beta-Ga2O3 in C2/m, no. 12, Li_Ga-Ca_Ga associate, charge -2, spin 1/2, on the Ga site with 4 O at a mean 1.84 Å and the Ga site with 6 O at a mean 2.00 Å, about C1 symmetry, nucleus: Ca with 6 O at 2.15 to 2.36 Å, part of the defect, 2.28 Å from the atom with the most spin by HSE06 hybrid DFT => calcium-43 NQCC -3.58 MHz, η 0.23, net spin within the atom's Voronoi cell -0.002 electrons, site-projected net spin of s character (PAW sphere) -0.002 electrons, d-orbital spin population in the atom's PAW sphere -0.002 electrons